DFT results

Within PBEsol, monoclinic Hf0.5Zr0.5O2, space group P21/c, doped with gallium (12.5% of cation sites) and containing 3.12% compensating oxygen vacancies (coherent with the (111) plane of the polar phase at -2% biaxial strain, in its own most stable orientation, one SQS supercell (Hf14Zr14Ga4O62)) (remark: not checked against measurements) is found to have a mean static k value at fixed strain of 20.7, an ε_r,⊥ (static, clamped), long axis ~55° and twofold axis ~55° to the film's normal, normal within its acute angle of 20.9, a mean electronic dielectric constant of 5.00, a lowest principal clamped static permittivity ε^S of 16.6, a median principal value of the static relative permittivity tensor, constant strain of 20.5 and a largest eigenvalue of the static dielectric tensor at fixed strain of 25.1.
tetragonal (P42/nmc) Hf0.5Zr0.5O2 with Ge on 6.25% of the cation sites (clamped to the polar phase's (111) plane at -3% biaxial strain, in its own lowest orientation, one quasi-random Hf15Zr15Ge2O64 cell) was studied in PBEsol (remark: the same calculation in r2SCAN+rVV10 missed its lab check; the tetragonal cell is distorted, and is tetragonal only on average), where its mean static k value at fixed strain equals 28.5, its static permittivity normal to the film at fixed strain, with its fourfold axis at about 55° to the film's normal equals 33.0, its lowest principal clamped static permittivity ε^S equals 17.1, its median principal value of the static relative permittivity tensor, constant strain equals 29.3 and its largest eigenvalue of the static dielectric tensor at fixed strain equals 39.1.
Within HSE06, tetragonal (P42/nmc) ZrO2 doped with Ca on 3.12% of the cation sites, with compensating vacancies on 1.56% and uncompensated vacancies on 1.56% of the O sites (fully relaxed Zr31CaO62 supercell, one special quasi-random structure) (remark: the same calculation in r2SCAN+rVV10 missed its lab check) is found to have a mean static k value at fixed strain of 50.5, a lowest principal clamped static permittivity ε^S of 20.6, a median principal value of the static relative permittivity tensor, constant strain of 62.8 and a largest eigenvalue of the static dielectric tensor at fixed strain of 67.9.
O-deficient Ge-doped monoclinic ZrO2 (P21/c), 3.12% of cations replaced by Ge and 3.12% of O sites vacant without charge compensation (fully relaxed Zr31GeO62 supercell, one special quasi-random structure) was studied in LDA (remark: not checked against measurements), where its mean static k value at fixed strain equals 19.6, its mean electronic dielectric constant equals 5.60, its lowest principal clamped static permittivity ε^S equals 16.3, its median principal value of the static relative permittivity tensor, constant strain equals 20.2 and its largest eigenvalue of the static dielectric tensor at fixed strain equals 22.2.
Within r2SCAN+rVV10, monoclinic ZrO2, space group P21/c, doped with scandium (12.5% of cation sites) and containing 3.12% compensating oxygen vacancies (fully relaxed Zr28Sc4O62 supercell, one special quasi-random structure) is found to have a mean static k value at fixed strain of 18.9, a lowest principal clamped static permittivity ε^S of 16.2, a median principal value of the static relative permittivity tensor, constant strain of 19.8 and a largest eigenvalue of the static dielectric tensor at fixed strain of 20.8.
polar orthorhombic Hf0.5Zr0.5O2 (space group 29) with cation-site Co at 6.25% and compensating O vacancies on 3.12% of the O sublattice (fully relaxed Hf15Zr15Co2O62 supercell, one special quasi-random structure) was studied in r2SCAN+rVV10, where its mean static k value at fixed strain equals 23.0, its κ along the long axis a (static, fixed strain) equals 19.9, its b-axis static k value at fixed strain equals 23.9 and its static dielectric constant along the polar c axis at fixed strain equals 25.3.
Within PBEsol, polar orthorhombic (Pca2_1) HfO2, Si on 6.25% of cation sites, uncompensated O vacancies on 1.56% of O sites (fully relaxed Hf30Si2O63 supercell, one special quasi-random structure) (remark: not checked against measurements) is found to have a mean static k value at fixed strain of 24.0, a mean electronic dielectric constant of 5.29, a κ along the long axis a (static, fixed strain) of 19.9, a b-axis static k value at fixed strain of 26.8 and a static dielectric constant along the polar c axis at fixed strain of 25.2.
Within LDA, t-HfO2:Ba (P42/nmc) with 3.12% Ba on the cation sublattice and 1.56% charge-compensating V_O on the O sublattice (coherent with the (001) plane of the polar phase at -1% biaxial strain, in its own most stable orientation, one SQS supercell (Hf31BaO63)) (remark: the same calculation in r2SCAN+rVV10 missed its lab check; the tetragonal cell is distorted, and is tetragonal only on average) is found to have a mean static k value at fixed strain of 31.2, a static ε_zz at fixed strain, z along the film normal and the fourfold axis normal to z of 30.2, a lowest principal clamped static permittivity ε^S of 25.5, a median principal value of the static relative permittivity tensor, constant strain of 27.9 and a largest eigenvalue of the static dielectric tensor at fixed strain of 40.0.
monoclinic HfO2, space group P21/c, doped with erbium (6.25% of cation sites) and containing 1.56% compensating oxygen vacancies (coherent with the (001) plane of the polar phase at -2% biaxial strain, in its own most stable orientation, one SQS supercell (Hf30Er2O63)) was studied in LDA (remark: not checked against measurements), where its mean static k value at fixed strain equals 16.4, its strain-clamped static relative permittivity normal to the film, longest cell axis out of plane and unique twofold axis in plane equals 14.3, its mean electronic dielectric constant equals 4.95, its lowest principal clamped static permittivity ε^S equals 14.0, its median principal value of the static relative permittivity tensor, constant strain equals 17.1 and its largest eigenvalue of the static dielectric tensor at fixed strain equals 18.0.
Within r2SCAN+rVV10 with PBEsol's Born charges and ε∞, a coherent, periodic multilayer of rock-salt-type MgO and BeO with layers parallel to (110) (2 and 2 cation planes in turn, stress-free, space group P1, pseudocubic axes a ≤ b, single domain at 0 K and fixed strain) (remark: not checked against measurements; the rock-salt cell is probably only metastable; r2SCAN+rVV10 misses the rise in permittivity seen in real (Be,Mg)O films) is found to have an avg. static dielectric constant κ of 8.85, an out-of-plane static relative permittivity of 7.38, a static dielectric constant along a of 8.54, a zero-frequency dielectric constant for E ∥ b of 8.51 and a c-axis static dielectric constant of 9.49.
monoclinic ZrO2, space group P21/c, doped with beryllium (3.12% of cation sites) and containing 1.56% compensating oxygen vacancies (fully relaxed Zr31BeO63 supercell, one special quasi-random structure) was studied in r2SCAN+rVV10, where its mean static k value at fixed strain equals 19.3, its lowest principal clamped static permittivity ε^S equals 16.0, its median principal value of the static relative permittivity tensor, constant strain equals 20.5 and its largest eigenvalue of the static dielectric tensor at fixed strain equals 21.5.
Be-doped anatase TiO2 with 1 Be substituting for Ti and 1 oxygen vacancy per 8 formula units (lowest-energy configuration found, relaxed to zero stress, space group P1, parent anatase axes with a ≤ b, single domain at 0 K and constant strain) was studied in LDA (remark: the same calculation in r2SCAN+rVV10 missed its lab check), where its avg. static dielectric constant κ equals 23.7, its static dielectric constant along a equals 26.9, its zero-frequency dielectric constant for E ∥ b equals 25.2 and its c-axis static dielectric constant equals 19.0.